DFT results

Within rev-vdW-DF2, a single As dopant replacing a host atom 3.7 Å under the Cu(110) surface (remark: this method missed its lab check on pure metals) is found to have an energy change on replacing one copper atom with arsenic drawn from gaseous AsH3 less 3/2 H2, the removed atom going to solid copper of -0.50 eV. stepped Mo(321) with one top-plane Mo atom replaced by Mg was studied in RPBE on rescaled rev-vdW-DF2 geometries (remark: the same calculation in rev-vdW-DF2 missed its lab check on pure metals), where its energy to replace one molybdenum atom with magnesium using the elemental solids as reservoirs equals -0.65 eV and its E_seg (vs. equivalent site 4.0 Å deep, negative when this site is preferred) equals -1.45 eV. Within r2SCAN+rVV10 on rescaled rev-vdW-DF2 geometries, a single S dopant replacing a host atom 5.2 Å under the Rh(110) surface (remark: the same calculation in rev-vdW-DF2 missed its lab check on pure metals) is found to have a reaction energy for substituting S for Rh, consuming H2S(g) and releasing H2(g) and Rh(s) of 0.93 eV. the Sb_Ru defect 1.3 Å beneath the Al-terminated (100) surface of RuAl was studied in rev-vdW-DF2 (remark: this method missed its lab check on pure metals; metastable, as the impurity lies over 1 eV lower away from the site), where its energy change on replacing one ruthenium atom with antimony drawn from gaseous SbH3 less 3/2 H2, the removed atom going to solid ruthenium equals 1.27 eV and its E_seg (vs. equivalent site 4.3 Å deep, negative when this site is preferred) equals 1.13 eV.